Task: estimate the WC result for La6Ru2Zn (C2/m).
Answer: density of states within about 0.4 eV of the Fermi level 1.010 states/eV per atom

Q: What does r²SCAN give for Ti3MoCo2Si3 (titanium molybdenum cobalt silicide) (Amm2, No. 38)?
A: The density of states within about 0.4 eV of the Fermi level is 0.530 states/eV per atom.

Task: estimate the r2SCAN+SOC result for AgHgF6 (silver mercury fluoride) (P-1, No. 2).
Answer: density of states within about 0.4 eV of the Fermi level 0.229 states/eV per atom

Task: estimate the HSE06 result for La2Rh3Hg intermetallic (R-3m, No. 166).
Answer: density of states within about 0.4 eV of the Fermi level 0.479 states/eV per atom

Task: estimate the r²SCAN result for neutral Cu on the Ru site in Sc4RuCu2Zn intermetallic (R-3m, No. 166) (periodic cell with 32 atoms).
Answer: density of states within about 0.4 eV of the Fermi level 0.650 states/eV per atom

Task: estimate the LDA result for neutral interstitial La in La2ScRh4P3 (lanthanum scandium rhodium phosphide) (P-4m2, No. 115) (periodic cell with 30 atoms).
Answer: density of states within about 0.4 eV of the Fermi level 0.624 states/eV per atom

Task: estimate the r²SCAN result for Zn2WCu12 intermetallic (C2/m, No. 12).
Answer: density of states within about 0.4 eV of the Fermi level 0.383 states/eV per atom, spin polarisation near the Fermi level -2.24 %, largest spin moment on one atom 0.883 μB and energy of mixing from WCu4 and ZnCu4 in the R-3m structure 92.73 meV/atom

Task: estimate the HSE12s result for Zr2CoPd3Ge3 (zirconium cobalt palladium germanide) (Amm2, No. 38).
Answer: density of states within about 0.4 eV of the Fermi level 0.454 states/eV per atom

Q: What does HSE06 give for a neutral Ta vacancy defect in Ta2WGe3Si3 (C2, No. 5) (periodic cell with 27 atoms)?
A: The density of states within about 0.4 eV of the Fermi level is 0.233 states/eV per atom.

Q: What does HSE06 give for a neutral Ru vacancy defect in TaRu3 intermetallic (P6_3/mmc, No. 194) (periodic cell with 24 atoms)?
A: The density of states within about 0.4 eV of the Fermi level is 0.786 states/eV per atom.

Task: estimate the r²SCAN result for Ba2PdZn4Ge3 (barium palladium zinc germanide) (C222, No. 21).
Answer: density of states within about 0.4 eV of the Fermi level 0.256 states/eV per atom

Task: estimate the r²SCAN result for CaHf4S8 (calcium hafnium sulfide) (R-3m, No. 166).
Answer: density of states within about 0.4 eV of the Fermi level 0.316 states/eV per atom

Q: What does BEEF-vdW give for a Pd-for-Cu substitution in Rh2PtCuAl8 intermetallic (C222, No. 21) (on 1 of 4 sublattice sites)?
A: The density of states within about 0.4 eV of the Fermi level is 0.404 states/eV per atom.

Q: What does TM give for a W-for-Ir substitution in Cu3Au-type TiIr3 (16.7% W doping)?
A: The density of states within about 0.4 eV of the Fermi level is 0.817 states/eV per atom.

Q: What does r²SCAN give for a neutral C vacancy defect (site 3 of 3) in TiTaNb2C3 (titanium tantalum niobium carbide) (R3m, No. 160) (periodic cell with 28 atoms)?
A: The density of states within about 0.4 eV of the Fermi level is 0.364 states/eV per atom.

Task: estimate the r²SCAN result for a Ga-for-Si substitution in YMo2Si2C (P4/mmm, No. 123) (on 1 of 16 sublattice sites).
Answer: density of states within about 0.4 eV of the Fermi level 0.483 states/eV per atom